Calculated properties

## Ta-W-Mo compound Ta₃W₂Mo (P2/m, #10)
EAM (force field) results
atomic volume: 16.8 Å³ per atom